DFT results

Crystal, Case, Theory, Remark, Result
V_O + NH complex near the a-HfO2/a-SiO2 interface, "a-HfO2 side of interface 1, d = 0.3 Å", hybrid DFT (HSE06), one site in one model; includes a wider rearrangement of the stack; not checked against measurements, binding energy (positive if bound) relative to a free NH radical (Fermi level at the CBM of amorphous HfO2) 7.87 eV
V_O+NH defect near the interface of a-SiO2 on single-layer MoS2, "a-SiO2 side of interface 1, d = 1.8 Å", HISS, one site in one model; includes a wider rearrangement of the stack; not checked against measurements, binding energy (positive if bound) relative to a free NH radical (Fermi level at the VBM of monolayer MoS2) 6.13 eV
V_O + NH near the interface of a-SiO2 on a-InGaZnO4 (model no. 2), "a-InGaZnO4 side of interface 1, d = 6.6 Å", hybrid DFT (HSE06), one site in one model; the passivant doesn't stay bonded at the defect; its depth differs with its charge; not checked against measurements, binding energy (positive if bound) relative to a free NH radical (charge +1 before and after) 4.54 eV
a regular Si-Si bond with added NH near the interface of SiO2 on Si(001), 0.2 Å into the amorphous SiO2 from interface 2, DFT (r2SCAN), one site in one model; a lower structure may be missing; not checked against measurements, binding energy (positive if bound) relative to a free NH radical (charge 0 before and after) 4.65 eV; binding energy (positive if bound) relative to a free NH radical (Fermi level at the VBM of Si) 4.65 eV; binding energy (positive if bound) relative to a free NH radical (Fermi level at mid-gap of Si) 4.65 eV; binding energy (positive if bound) relative to a free NH radical (Fermi level at the CBM of Si) 4.65 eV